{"compound": "Pu2Li2Br7", "space_group": "P-1", "method": "r2SCAN+rVV10", "site moments (Pu) [μB]": 5.17}